First-principles data

GdCu3S3 in R-3 by GGA-PBE => calculated smallest direct gap 0.98 eV
Cs2H17 in Pmm2 by r2SCAN meta-GGA => volumetric mass density 1.10 g/cm^3, energy above the convex hull of competing phases 6 meV per atom, cohesion energy 2.21 eV atom⁻¹